According to DFT-r2SCAN, the La-Ru-Zn compound La₃RuZn₂ (P4/mmm, tetragonal) has a mean atomic volume of 25 Å^3/atom.
According to DFT-PBEsol, Sc₂O₂Se (P-3m1, trigonal) has an elastic constant C13 of 88.79 GPa, an elastic constant C33 of 239.0 GPa, an elastic constant C44 of 89.98 GPa, a ν (Hill average) of 0.269, a longitudinal sound velocity vl (polycrystalline) of 7.055 km/s and a polycrystalline shear wave velocity of 3.967 km/s.
According to DFT-HSE06, LaBaNO (R3m, rhombohedral) (biaxially strained by +1.5% in the (10-10) plane, cell otherwise fixed) has a calculated smallest direct gap of 2.085 eV, a strain energy per atom of 5.601 meV atom⁻¹ and an average in-plane normal stress (+ tensile, − compressive) of 2.897 GPa.
According to DFT-PBEsol, Ta2Rh (I4/mcm) (on the lattice of Ta2Co) has a calculated Eg of 0.0 eV.
At the DFT-HSE06 level, GaAl2B2P5 (R3m) (on the lattice of GaAl2B2As5) shows a calculated smallest direct gap of 1.553 eV.
At the vdW-DF2 level, the Ca-Sn compound CaSn₂ (P-3m1, trigonal) shows a lowest Γ-point phonon frequency excluding acoustic modes (imaginary reported as negative) of 104.4 1/cm.
According to MACE-MPA-0 (machine-learned potential), the Zr-Pd-Au compound Zr₂PdAu₃ (P4mm, tetragonal) has an elastic constant C44 of 64.42 GPa and a ν (Hill average) of 0.360.
At the DFT-r2SCAN level, Ca₄PSbBr₂ (P2/m, monoclinic) (keeping the Ca₄PAsBr₂ lattice) shows an average nearest-neighbor distance of 2.927 angstrom and a mean Sb-site bond distance (CN = 6) of 2.961 angstrom.
At the DFT-PBEsol level, TaRh (P4/nmm) shows a lowest Γ-point phonon frequency excluding acoustic modes (imaginary reported as negative) of 119.8 1/cm.
According to DFT-r2SCAN, the Ni-Al compound NiAl₄ (R-3m, rhombohedral) (keeping the AgAl₄ lattice) has an average nearest-neighbor distance of 2.657 angstrom and a mean Ni-site bond distance (CN = 12) of 2.693 angstrom.
According to DFT-HSE06, the Pd-Ga compound PdGa (Pm-3m, cubic) (remark: without LO-TO splitting) has a top zone-centre optical mode of 146 1/cm.
At the r2SCAN+D3(BJ)-ATM level, BaSrLa4Zn2O10 (I422) shows a static dielectric constant of 42.